Compound; Case; Functional; Remark; Result
HCl-modified H:Si0.5Ge0.5(100)-(2×1) (1.6 added HCl/nm², originally one H per dimer atom); recoil ejection of SiH2 from the surface, kick along the outward normal to the group SiH2 as a whole, which has 1 Si-Si and 1 Si-Ge bonds to the surface and whose Si lies 1.87 Å below the highest atom, 1.22 nm² cell at 0 K; DFT (r2SCAN); Bader's method divides the host's own bonds unreliably; "Bader effective charge of the struck silicon atom before momentum transfer 1.35 e; average Bader charge on the bonded Ge neighbours prior to recoil -0.14 e; average Bader charge on the bonded Si neighbours prior to recoil 0.09 e"
Si(100)-(2×1), with one F on each dimer atom; recoil ejection of SiF from the surface, kick along the outward normal to the group SiF as a whole, which has 3 Si-Si bonds to the surface and whose Si lies 1.51 Å below the highest atom, 1.18 nm² cell at 0 K; DFT (r2SCAN); Bader's method divides the host's own bonds unreliably; "Bader effective charge of the struck silicon atom before momentum transfer 0.82 e; average Bader charge on the bonded Si neighbours prior to recoil 0.26 e"